Within DFT-r2SCAN, SrCaPd in P21/c is found to have an elastic constant (C46) of -0.6 GPa.
Within DFT-r2SCAN, Sc2Mn3Ir in C2/m is found to have an elastic constant (C44) of 76.6 GPa, an elastic constant (C55) of 78.6 GPa, an elastic constant (C66) of 58.5 GPa, an elastic constant (C15) of -12.1 GPa, an elastic constant (C25) of 16.8 GPa and an elastic constant (C35) of 0.7 GPa.
C12H12ClNO3 in P-1 was studied in r²SCAN+rVV10, where its elastic constant (C44) equals 7.9 GPa, its elastic constant (C55) equals 6.7 GPa, its elastic constant (C66) equals 3.3 GPa, its elastic constant (C14) equals -2.1 GPa, its elastic constant (C15) equals -0.7 GPa and its elastic constant (C16) equals 2.5 GPa.
rubidium hydroxide (RbOH) in P21/m was studied in DFT-r2SCAN, where its elastic constant (C44) equals 3.4 GPa, its elastic constant (C55) equals 7.2 GPa, its elastic constant (C66) equals 21.3 GPa, its elastic constant (C15) equals -0.3 GPa, its elastic constant (C25) equals -2.4 GPa and its elastic constant (C35) equals 0.1 GPa.
Within DFT-r2SCAN, BiRuSe in P21/c is found to have an elastic constant (C11) of 213 GPa, an elastic constant (C12) of 69.3 GPa, an elastic constant (C13) of 64.4 GPa, an elastic constant (C22) of 250 GPa, an elastic constant (C23) of 56.9 GPa and an elastic constant (C33) of 218 GPa.
Sr2LaGaSe5 in Cmc21 was studied in r²SCAN+rVV10, where its elastic constant (C11) equals 96.5 GPa, its elastic constant (C12) equals 26.6 GPa, its elastic constant (C13) equals 29.8 GPa, its elastic constant (C22) equals 51.1 GPa, its elastic constant (C23) equals 35.7 GPa and its elastic constant (C33) equals 56.0 GPa.
Within r²SCAN+rVV10, Bi5Se5S2 in C2/m is found to have an elastic constant (C46) of 0.0 GPa.
BaCaAg2Au2 in P-3m1 was studied in DFT-r2SCAN, where its elastic constant (C11) equals 96.8 GPa, its elastic constant (C12) equals 63.1 GPa, its elastic constant (C13) equals 30.3 GPa, its elastic constant (C33) equals 61.6 GPa, its elastic constant (C44) equals 18.2 GPa and its elastic constant (C14) equals 1.4 GPa.
AuAsO4 in I-4 was studied in DFT-r2SCAN, where its elastic constant (C11) equals 193 GPa, its elastic constant (C12) equals -35.0 GPa, its elastic constant (C13) equals 42.6 GPa, its elastic constant (C33) equals 61.0 GPa, its elastic constant (C44) equals 31.1 GPa and its elastic constant (C66) equals 27.7 GPa.
Sr2YRh9 in R-3m was studied in DFT-r2SCAN, where its elastic constant (C11) equals 220 GPa, its elastic constant (C12) equals 115 GPa, its elastic constant (C13) equals 91.9 GPa, its elastic constant (C33) equals 248 GPa, its elastic constant (C44) equals 42.4 GPa and its elastic constant (C14) equals 15.1 GPa.
Ag8Sb5As3S16 in P1 was studied in DFT-r2SCAN, where its elastic constant (C24) equals -7.1 GPa, its elastic constant (C25) equals -0.5 GPa, its elastic constant (C26) equals 0.2 GPa, its elastic constant (C34) equals -8.8 GPa, its elastic constant (C35) equals 0.8 GPa and its elastic constant (C36) equals 0.4 GPa.
YRhZn3 in P21/m was studied in DFT-r2SCAN, where its elastic constant (C44) equals 42.3 GPa, its elastic constant (C55) equals 47.7 GPa, its elastic constant (C66) equals 43.0 GPa, its elastic constant (C15) equals 0.3 GPa, its elastic constant (C25) equals 0.1 GPa and its elastic constant (C35) equals 2.8 GPa.
Cu2AuZn3 in Cmmm was studied in DFT-r2SCAN, where its elastic constant (C44) equals 72.9 GPa, its elastic constant (C55) equals 76.8 GPa and its elastic constant (C66) equals 44.9 GPa.
MgAu4Al in C2/m was studied in DFT-r2SCAN, where its elastic constant (C44) equals 49.3 GPa, its elastic constant (C55) equals 38.2 GPa, its elastic constant (C66) equals 55.1 GPa, its elastic constant (C15) equals -6.5 GPa, its elastic constant (C25) equals -1.3 GPa and its elastic constant (C35) equals 24.2 GPa.
C3H3O2N4I in P-1 was studied in r²SCAN+rVV10, where its elastic constant (C11) equals 18.7 GPa, its elastic constant (C12) equals 5.9 GPa, its elastic constant (C13) equals 9.2 GPa, its elastic constant (C22) equals 63.1 GPa, its elastic constant (C23) equals 8.6 GPa and its elastic constant (C33) equals 20.6 GPa.
LaSc2Zn3 in P4/mmm was studied in DFT-r2SCAN, where its elastic constant (C11) equals 82.3 GPa, its elastic constant (C12) equals 56.1 GPa, its elastic constant (C13) equals 57.9 GPa, its elastic constant (C33) equals 98.7 GPa, its elastic constant (C44) equals 48.2 GPa and its elastic constant (C66) equals 64.9 GPa.